Simulation summary

Formula & Space group & System & Theory & Remark & Result \\
\hline
Y2Re4SiGeC2 & Amm2 & +1.6% biaxial strain in the (001) plane, other dimensions held & PBEsol & - & mean density of states in a window of roughly ±0.2 eV centred on EF 0.498 states/eV per atom; total energy per atom referenced to zero strain 11.18 meV per atom; ⟨σ∥⟩ (tension positive) 7.020 GPa \\
LuScO3 & R3m & - & PBEsol & - & ρ_calc 6.958 g/cm3; average nearest-neighbour interatomic distance 2.070 Å; unit-cell parameter a 3.475 Å; c lattice constant 18.34 Å; mean distance between the lutetium site and the 6 closest atoms 2.239 Å \\
AgCu5Cl6 & P3m1 & uniaxial [11-20] strain of -1.5% & LDA & - & total energy per atom referenced to zero strain 0.390 meV per atom; uniaxial stress σ (positive in tension) -0.376 GPa \\
GaAlAsSb & P3m1 & - & HSEsol & - & computed energy band gap 0.0 eV \\
LaTi3Si4 & Pm & -2.4% (010) biaxial strain & LDA & - & V/N 16 Å³/atom \\
InGaN2 & P63mc & under an applied pressure of 6 GPa & GFN1-xTB (tight binding) & - & V/N 13 Å³/atom \\
InGaSe2 & P-6m2 & - & LDA & - & V/N 26 Å³/atom \\
LiAgCO3 & Cc & - & revPBE & doubtful & hole effective mass (harmonic mean over directions) 2.314 m0 \\
CuPt & P4/mmm & - & PBE & - & mean density of states in a window of roughly ±0.2 eV centred on EF 0.911 states/eV per atom; average Fermi velocity 4.057 10⁵ m/s; total energy with respect to the CuPt structure type 38.66 meV per atom \\
VNi5Cd2C2 & P4/mbm & - & PBE & - & E_form 0.3 eV/atom \\
Ca2ZnO2Cl2 & I4/mmm & under an applied pressure of 15 GPa & PBEsol & - & hole effective mass (harmonic mean over directions) 0.675 m0 \\
Sr4HgCdGe2 & R-3m & -3% biaxial strain in the (11-20) plane, other dimensions held & PBEsol & - & average nearest-neighbour interatomic distance 3.235 Å; minimum first-shell distance around Ge 3.229 Å; distance from Ge to its farthest first-shell neighbor 3.331 Å \\